Calculations on BaPd2Zn (R-3m, no. 166) with hybrid DFT (HSE06) yield an average DOS within approximately ±0.2 eV of the Fermi level of 0.336 states/eV per atom and a mean magnitude of the group velocity on the Fermi surface of 7.432 10⁵ m/s.

Calculations on TaNb4Mo (Cmmm, no. 65) (under uniaxial strain of +2% in the [100] direction, other dimensions fixed) with DFT (r2SCAN) yield an average DOS within approximately ±0.2 eV of the Fermi level of 1.209 states/eV per atom, a strain energy of 6.473 meV/atom and a longitudinal stress in uniaxial tension (+) or compression (−) of 5.565 GPa.

With DFT-LDA, we obtain for TiIr2In (I4/mmm) (on the lattice of HfIr2In) an average DOS within approximately ±0.2 eV of the Fermi level of 0.301 states/eV per atom and a mean magnitude of the group velocity on the Fermi surface of 6.583 10⁵ m/s.

Calculations on Sc5SbAs4 (Immm, no. 71) with r2SCAN+rVV10 yield an average DOS within approximately ±0.2 eV of the Fermi level of 0.126 states/eV per atom.

With hybrid DFT (HSE06), we obtain for HfTiAl2 (P4/mmm) (+1.5% shear strain between [001] and [110]) an average DOS within approximately ±0.2 eV of the Fermi level of 0.559 states/eV per atom, a mean magnitude of the group velocity on the Fermi surface of 5.319 10⁵ m/s, a strain energy of 1.374 meV/atom and a shear stress of 1.699 GPa.

Calculations on Ga3B2NAs4 (R3m) (on the lattice of Ga3B2NP4) with hybrid DFT (HSE06) yield an average DOS within approximately ±0.2 eV of the Fermi level of 0.031 states/eV per atom.

Calculations on YAuNiGe2 (I-4m2, no. 119) with WC yield an average DOS within approximately ±0.2 eV of the Fermi level of 0.420 states/eV per atom.

Calculations on L12 TaCo3 (Pm-3m, no. 221) (+1.6% equibiaxial strain in (111)) with mBEEF yield an average DOS within approximately ±0.2 eV of the Fermi level of 0.641 states/eV per atom, a mean magnitude of the group velocity on the Fermi surface of 3.034 10⁵ m/s, a strain energy of 9.543 meV/atom and an average in-plane stress (σxx + σyy)/2 (tensile > 0) of 8.650 GPa.

Calculations on Ti2CoIn (F-43m, no. 216) with DFT (PBEsol) yield an average DOS within approximately ±0.2 eV of the Fermi level of 0.840 states/eV per atom, a mean magnitude of the group velocity on the Fermi surface of 1.451 10⁵ m/s, a spin polarization near EF of 98.47 % and a highest spin moment of any atom of 1.098 μ_B.

With r2SCAN+D3(BJ), we obtain for Pd3Ag (Cmmm, no. 65) an average DOS within approximately ±0.2 eV of the Fermi level of 1.039 states/eV per atom and a mean magnitude of the group velocity on the Fermi surface of 3.534 10⁵ m/s.

With r2SCAN+rVV10, we obtain for Ca2NiN2 (C2/m, no. 12) an average DOS within approximately ±0.2 eV of the Fermi level of 0.252 states/eV per atom.

With hybrid DFT (HSE06), we obtain for Ti2RhPtGa2 (P-6m2, no. 187) an average DOS within approximately ±0.2 eV of the Fermi level of 0.388 states/eV per atom.